Relaxed structures from a DFT study of Hf(NEtMe)4 adsorbed on bare bixbyite In2O3(111)

They can include metastable forms and reference structures, such as a clean host or a free molecule. Learned potentials proposed many of the starting structures, and made any amorphous part.

A slab (C12H32HfIn48N4O72), relaxed in r2SCAN+rVV10 with the first 40 atoms held:
169
Lattice="14.3236 0 0 -7.1618 12.4046 0 0 0 32" pbc="T T F"
O -0.072 6.263 5
O 1.769 9.211 5
O -1.705 9.331 5
O 3.417 6.011 5.369
O -3.668 6.436 5.37
O 0.243 12.359 5.369
O 10.505 0.03 5.508
O 8.788 2.981 5.468
O 1.933 3.287 5.507
O 5.347 3.3 5.468
O 7.343 6.12 5.468
O 9.039 9.083 5.508
In -0.003 8.268 5.784
In 6.966 1.944 5.857
In 9.152 5.06 5.857
In 5.36 5.396 5.857
In -1.804 5.543 5.966
In 3.259 8.071 5.965
In -1.462 11.191 5.966
In 10.611 2.016 6.104
In 3.6 2.203 6.105
In 1.517 5.307 6.093
In 7.268 8.181 6.105
In -3.327 8.433 6.094
In 1.802 11.065 6.093
In 0.326 2.225 6.333
In -5.4 11.005 6.333
In 5.066 11.575 6.333
O 1.904 0.682 6.372
O 12.775 1.308 6.37
O 6.798 10.41 6.373
O 5.116 0.781 6.595
O 11.085 4.04 6.595
O 5.277 7.579 6.595
O -0.346 4.232 6.854
O 3.665 9.989 6.854
O -3.326 10.585 6.854
O 1.596 7.308 7.069
O -1.633 7.364 7.07
O 0.03 10.133 7.069
O 5.464 5.035 7.938
O 7.219 2.188 7.951
O 8.824 5.159 7.962
O 10.526 1.829 8.239
O 3.467 2.375 8.229
O 7.495 8.206 8.232
O 1.919 4.868 8.363
O -3.899 8.276 8.374
O 1.975 11.657 8.354
O 0.31 2.001 8.475
O -5.595 11.13 8.468
O 5.281 11.689 8.464
In 5.611 7.131 8.736
In 2.043 0.817 8.817
In 5.346 1.281 8.751
In 12.583 1.371 8.819
In 10.531 4.012 8.782
In 6.845 10.22 8.819
In 7.16 4.128 8.953
In -0.01 4.161 8.99
In -3.576 10.319 8.973
In 3.576 10.346 8.959
In 1.722 6.915 9.125
In 0.299 10.457 9.108
In 8.716 1.144 9.179
In 3.795 4.282 9.151
In 8.974 6.974 9.199
In -2.047 7.4 9.152
O 1.875 9.025 9.449
O -0.321 6.26 9.549
O -1.567 9.516 9.485
O -1.936 3.412 9.6
O 5.176 9.038 9.572
O -3.256 12.368 9.581
O 6.824 0.056 9.712
O 3.826 6.456 9.657
O 10.824 5.882 9.829
O 5.522 3.103 9.97
O 8.854 3.209 9.968
O 7.079 6.055 9.964
O 1.619 0.892 10.869
O 12.724 0.967 10.873
O 7.106 10.569 10.868
O 0.298 4.052 11.14
O -3.841 10.078 11.097
O 3.489 10.702 11.078
O 3.232 4.212 11.27
O 9.113 7.53 11.308
O 9.024 0.692 11.35
O 1.64 6.974 11.408
O -1.855 7.564 11.6
In 2.098 9.107 11.582
In -1.762 9.651 11.612
O 0.359 10.258 11.603
In 7.038 0.077 11.839
In -1.54 2.966 11.837
In -0.245 6.058 11.766
In 3.725 6.275 11.772
In 5.328 9.629 11.839
In -3.842 12.23 11.846
In 1.795 2.723 11.933
In 11.047 0.209 11.96
In 10.642 6.206 12.001
In 8.587 9.495 11.952
In 14.311 0.004 12.146
In 8.919 2.879 12.056
In 5.145 3.203 12.056
In 7.303 6.329 12.051
O 6.946 2.136 12.482
O 10.881 2.271 12.534
O 8.887 4.955 12.467
O 5.492 5.285 12.476
O 3.804 8.255 12.456
O 6.855 8.323 12.542
O -1.892 11.574 12.452
O 3.643 1.832 12.578
O -2.005 4.957 12.624
O 0.07 2.013 12.947
O -5.475 11.338 12.948
O 5.371 11.484 12.951
H 2.5 4.783 13.368
H -3.576 8.956 13.824
H 1.788 7.44 13.945
N 0.125 6.113 14.061
H -1.985 8.227 14.055
H 0.213 8.219 14.104
N -3.573 6.838 14.219
H 0.311 4.027 14.337
H 8.098 8.014 14.281
C 2.294 4.821 14.443
C 0.807 7.357 14.425
C -3.027 8.191 14.395
H 10.15 4.093 14.693
C 0.8 4.951 14.689
Hf -1.893 5.515 14.739
H 13.319 1.297 14.814
H 9.058 5.745 14.772
H 10.462 2.401 14.934
H 2.672 3.894 14.879
H 2.861 5.65 14.87
C 9.584 6.634 15.123
C 8.596 7.785 15.227
C 10.648 3.386 15.371
H -3.042 8.499 15.443
N 12.066 3.679 15.463
H 0.963 7.436 15.505
H 9.048 8.701 15.608
H 11.848 0.879 15.709
C 12.842 1.321 15.794
H 0.648 5.009 15.781
H 7.805 7.502 15.925
H 9.965 6.421 16.133
H -0.879 8.266 16.151
C -1.536 2.75 16.317
H -0.517 3.126 16.449
H 10.147 3.449 16.352
H 13.419 0.693 16.476
N -1.684 6.394 16.632
C -1.177 7.699 17.034
H 12.328 2.756 17.32
H 11.501 4.857 17.537
H -1.987 8.282 17.507
H 0.796 7.008 17.64
C -2.214 5.715 17.813
C -0.002 7.655 18.013
H 0.407 8.656 18.16
H -2.847 6.399 18.4
H -1.426 5.352 18.485
H -0.305 7.276 18.989

A slab (C12H32HfIn48N4O72), relaxed in r2SCAN+rVV10 with the first 40 atoms held:
169
Lattice="14.3236 0 0 -7.1618 12.4046 0 0 0 32" pbc="T T F"
O -0.072 6.263 5
O 1.769 9.211 5
O -1.705 9.331 5
O 3.417 6.011 5.369
O -3.668 6.436 5.37
O 0.243 12.359 5.369
O 10.505 0.03 5.508
O 8.788 2.981 5.468
O 1.933 3.287 5.507
O 5.347 3.3 5.468
O 7.343 6.12 5.468
O 9.039 9.083 5.508
In -0.003 8.268 5.784
In 6.966 1.944 5.857
In 9.152 5.06 5.857
In 5.36 5.396 5.857
In -1.804 5.543 5.966
In 3.259 8.071 5.965
In -1.462 11.191 5.966
In 10.611 2.016 6.104
In 3.6 2.203 6.105
In 1.517 5.307 6.093
In 7.268 8.181 6.105
In -3.327 8.433 6.094
In 1.802 11.065 6.093
In 0.326 2.225 6.333
In -5.4 11.005 6.333
In 5.066 11.575 6.333
O 1.904 0.682 6.372
O 12.775 1.308 6.37
O 6.798 10.41 6.373
O 5.116 0.781 6.595
O 11.085 4.04 6.595
O 5.277 7.579 6.595
O -0.346 4.232 6.854
O 3.665 9.989 6.854
O -3.326 10.585 6.854
O 1.596 7.308 7.069
O -1.633 7.364 7.07
O 0.03 10.133 7.069
O 8.793 5.151 7.943
O 7.221 2.178 7.964
O 5.459 5.055 7.95
O 10.516 1.806 8.232
O 3.478 2.372 8.236
O 7.491 8.207 8.232
O 1.941 4.86 8.355
O -3.908 8.3 8.371
O 1.95 11.644 8.373
O 0.309 1.98 8.462
O -5.582 11.131 8.473
O 5.275 11.683 8.468
In 10.529 3.978 8.741
In 5.607 7.128 8.749
In 2.051 0.819 8.805
In 5.369 1.284 8.775
In 12.58 1.363 8.824
In 6.848 10.221 8.815
In 0.004 4.123 8.96
In 7.163 4.135 8.96
In -3.552 10.325 8.988
In 3.561 10.34 8.968
In 1.738 6.911 9.114
In -2.04 7.444 9.129
In 0.265 10.473 9.145
In 8.711 1.14 9.208
In 3.794 4.284 9.173
In 8.975 6.973 9.173
O -0.3 6.249 9.436
O 1.853 9.01 9.475
O -1.932 3.397 9.581
O 5.177 9.034 9.575
O -1.577 9.542 9.557
O -3.239 12.374 9.589
O 10.827 5.86 9.68
O 3.81 6.462 9.697
O 6.828 0.078 9.822
O 5.508 3.135 9.959
O 8.871 3.234 9.974
O 7.104 6.071 9.981
O 1.63 0.91 10.854
O 12.742 0.97 10.878
O 7.128 10.547 10.863
O 0.352 4.016 11.08
O -3.801 10.122 11.13
O 3.492 10.686 11.083
O 9.103 0.727 11.325
O 3.245 4.243 11.347
O 9.209 7.499 11.327
O -1.932 7.482 11.416
O 1.555 6.947 11.509
In -0.325 6.012 11.569
In 2.073 9.104 11.599
O 0.31 10.232 11.631
In 10.735 6.045 11.803
In 3.713 6.271 11.822
In -1.795 9.573 11.777
In 5.349 9.609 11.835
In -3.82 12.259 11.788
In -1.506 2.96 11.864
In 8.625 9.487 11.945
In 7.163 0.084 11.988
In 11.081 0.209 11.968
In 1.817 2.728 11.958
In 0.004 0.007 12.136
In 8.989 2.897 12.066
In 5.186 3.239 12.052
In 7.367 6.34 12.073
O 6.993 2.218 12.416
O 3.692 1.838 12.517
O -1.918 4.966 12.462
O 8.991 4.989 12.484
O 5.537 5.319 12.477
O 3.793 8.254 12.454
O 10.923 2.265 12.616
O 6.92 8.33 12.575
O -1.888 11.647 12.675
O -5.461 11.36 12.918
O 5.4 11.463 12.942
O 0.098 2.003 12.956
H 2.295 11.279 13.228
H 0.133 7.916 13.283
H -4.073 8.526 13.88
N -2.074 9.257 14.04
H -2.179 7.159 14.139
H -3.956 10.288 14.068
C 1.81 11.188 14.216
C -0.126 7.719 14.328
H 1.463 10.146 14.251
N 0.626 12.078 14.264
H 2.939 0.066 14.384
H 8.943 1.468 14.417
C -3.503 9.339 14.371
H 0.123 6.679 14.556
C -1.593 7.98 14.581
H 7.228 1.627 14.803
Hf -1.307 11.236 14.766
C 8.089 0.967 14.897
H 0.516 8.347 14.944
H 3.651 10.622 15.14
H 3.397 12.353 15.146
H 3.138 1.6 15.197
C 3.237 0.514 15.332
C 2.89 11.394 15.268
H -3.67 9.205 15.448
N 4.631 0.193 15.608
H -1.784 7.951 15.663
H 8.343 0.852 15.955
H 1.233 0.328 16.081
H 1.18 9.733 16.29
H 2.499 11.341 16.283
C 2.24 0.03 16.381
H 5.147 2.045 16.485
H -4.91 11.345 16.456
N -0.783 10.371 16.591
C 5.156 0.972 16.721
H 6.183 0.683 16.95
C 0.427 9.733 17.079
H -2.791 10.609 17.205
H 0.231 8.672 17.315
H 2.434 0.446 17.371
H 4.572 0.826 17.637
C -1.85 10.204 17.575
H -2.008 9.141 17.818
H 1.174 11.467 18.148
C 1.038 10.395 18.315
H 2.011 9.955 18.539
H -1.632 10.719 18.519
H 0.41 10.271 19.198

A slab (C12H32HfIn48N4O72), relaxed in r2SCAN+rVV10 with the first 40 atoms held:
169
Lattice="14.3236 0 0 -7.1618 12.4046 0 0 0 32" pbc="T T F"
O -0.072 6.263 5
O 1.769 9.211 5
O -1.705 9.331 5
O 3.417 6.011 5.369
O -3.668 6.436 5.37
O 0.243 12.359 5.369
O 10.505 0.03 5.508
O 8.788 2.981 5.468
O 1.933 3.287 5.507
O 5.347 3.3 5.468
O 7.343 6.12 5.468
O 9.039 9.083 5.508
In -0.003 8.268 5.784
In 6.966 1.944 5.857
In 9.152 5.06 5.857
In 5.36 5.396 5.857
In -1.804 5.543 5.966
In 3.259 8.071 5.965
In -1.462 11.191 5.966
In 10.611 2.016 6.104
In 3.6 2.203 6.105
In 1.517 5.307 6.093
In 7.268 8.181 6.105
In -3.327 8.433 6.094
In 1.802 11.065 6.093
In 0.326 2.225 6.333
In -5.4 11.005 6.333
In 5.066 11.575 6.333
O 1.904 0.682 6.372
O 12.775 1.308 6.37
O 6.798 10.41 6.373
O 5.116 0.781 6.595
O 11.085 4.04 6.595
O 5.277 7.579 6.595
O -0.346 4.232 6.854
O 3.665 9.989 6.854
O -3.326 10.585 6.854
O 1.596 7.308 7.069
O -1.633 7.364 7.07
O 0.03 10.133 7.069
O 7.216 2.188 7.949
O 5.462 5.036 7.939
O 8.82 5.161 7.96
O 10.531 1.825 8.238
O 3.468 2.375 8.229
O 7.495 8.209 8.231
O 1.918 4.866 8.364
O -3.899 8.277 8.373
O 1.98 11.653 8.354
O 0.31 2.006 8.477
O -5.598 11.134 8.471
O 5.284 11.687 8.467
In 5.346 1.282 8.75
In 5.609 7.133 8.735
In 2.042 0.821 8.82
In 12.587 1.371 8.823
In 10.531 4.008 8.777
In 6.847 10.219 8.829
In 7.158 4.131 8.952
In -0.012 4.165 8.994
In -3.58 10.321 8.972
In 3.582 10.342 8.962
In 3.794 4.281 9.15
In 1.72 6.913 9.126
In 0.304 10.457 9.106
In 8.716 1.141 9.171
In 8.972 6.976 9.194
In -2.043 7.402 9.152
O 1.88 9.023 9.45
O -1.567 9.526 9.47
O -1.936 3.414 9.605
O -0.317 6.259 9.55
O 5.181 9.035 9.581
O -3.257 12.371 9.582
O 6.825 0.056 9.708
O 3.822 6.457 9.658
O 10.823 5.877 9.816
O 5.522 3.104 9.97
O 8.852 3.202 9.952
O 7.074 6.062 9.965
O 1.617 0.898 10.872
O 12.736 0.968 10.874
O 7.106 10.56 10.884
O -3.842 10.082 11.095
O 3.498 10.698 11.082
O 0.288 4.069 11.158
O 9.025 0.688 11.345
O 3.23 4.21 11.267
O 9.111 7.536 11.302
O 1.637 6.975 11.42
O -1.859 7.562 11.547
In 2.105 9.107 11.582
In -1.759 9.657 11.592
O 0.362 10.254 11.598
In 7.04 0.076 11.836
In -1.538 2.978 11.843
In -0.255 6.071 11.783
In 3.724 6.271 11.773
In -3.841 12.235 11.845
In 11.053 0.209 11.949
In 1.792 2.727 11.939
In 5.341 9.625 11.863
In 8.917 2.873 12.036
In 10.637 6.193 11.974
In 8.592 9.497 11.972
In 5.145 3.204 12.055
In 7.301 6.343 12.054
In 14.312 0.01 12.159
O 8.887 4.952 12.412
O -1.889 11.575 12.446
O 6.947 2.136 12.477
O 10.883 2.279 12.501
O 5.493 5.287 12.475
O 3.813 8.251 12.457
O 3.643 1.836 12.582
O 6.88 8.328 12.609
O -2.023 4.975 12.677
O 0.066 2.021 12.952
O -5.47 11.349 12.951
O 5.369 11.491 12.96
H 2.369 4.834 13.294
H -3.466 8.977 13.567
H 1.756 7.489 13.936
H -1.925 8.178 13.915
N 0.073 6.194 14.098
H 0.199 8.304 14.093
N -3.625 6.928 14.187
C -2.973 8.245 14.231
H 8.692 7.618 14.261
H 0.249 4.119 14.439
C 2.244 4.882 14.381
C 0.778 7.436 14.426
H 8.571 5.105 14.648
H 10.197 3.615 14.651
C 0.772 5.045 14.724
H 2.632 3.951 14.8
Hf -1.97 5.613 14.781
H 2.858 5.701 14.761
C 9.412 7.086 14.905
H 10.954 2.084 15.02
H -0.271 1.918 15.224
H -2.998 8.668 15.238
C 10.804 3.099 15.399
C 8.785 5.818 15.443
H 0.949 7.535 15.502
N 12.059 3.796 15.601
H 0.694 5.145 15.818
H 9.592 7.758 15.755
H 7.848 6.073 15.942
H 12.719 1.06 15.981
H -0.89 8.374 16.106
C -0.832 1.81 16.154
H 9.434 5.346 16.183
H 10.224 3.047 16.334
C -1.427 3.141 16.599
N -1.798 6.564 16.637
H -0.167 1.423 16.93
H -0.624 3.829 16.882
C -1.234 7.857 17.002
H -2.021 8.498 17.435
H 12.301 2.989 17.514
H 11.299 5.101 17.546
H 0.69 7.089 17.659
C -2.458 5.992 17.809
C -0.079 7.786 18.002
H 0.379 8.769 18.127
H -3.156 6.719 18.252
H -1.749 5.706 18.597
H -0.413 7.452 18.984

The free adsorbate (C12H32HfN4), relaxed in r2SCAN+rVV10:
49
C12H32HfN4
Hf -0.091 -0.004 0.064
C 2.906 -0.754 -2.766
C 2.59 -0.984 -1.29
N 1.807 0.075 -0.68
C 2.559 1.3 -0.484
H 1.982 -0.648 -3.338
H 3.503 0.146 -2.916
H 3.47 -1.596 -3.174
H 3.534 -1.12 -0.735
H 2.036 -1.922 -1.194
H 1.948 2.047 0.034
H 3.459 1.135 0.127
H 2.879 1.759 -1.429
C 0.299 -4.068 -0.215
C -0.074 -2.869 0.653
N -0.891 -1.866 -0.012
C -2.183 -2.352 -0.444
H 0.76 -3.744 -1.15
H -0.582 -4.661 -0.463
H 0.999 -4.719 0.31
H -0.58 -3.234 1.563
H 0.853 -2.384 1.004
H -2.112 -3.078 -1.264
H -2.792 -1.52 -0.8
H -2.725 -2.84 0.381
C 1.363 2.331 3.089
C 0.078 2.051 2.313
N -0.152 0.649 2.006
C -0.452 -0.144 3.179
H 2.229 1.944 2.547
H 1.345 1.861 4.073
H 1.499 3.405 3.238
H -0.778 2.452 2.881
H 0.099 2.615 1.37
H -0.739 -1.158 2.889
H -1.291 0.285 3.749
H 0.398 -0.232 3.87
C -3.651 1.437 -1.469
C -2.513 1.647 -0.473
N -1.189 1.34 -0.994
C -0.776 2.21 -2.074
H -4.616 1.601 -0.988
H -3.631 0.422 -1.87
H -3.578 2.131 -2.308
H -2.692 1.015 0.409
H -2.545 2.688 -0.109
H -0.865 3.272 -1.793
H -1.368 2.066 -2.986
H 0.267 2.015 -2.331
